## ordered In0.5Ga0.5Te (space group P3m1)
r2SCAN+D3(BJ) results
formation energy from the elements: -0.4 eV/atom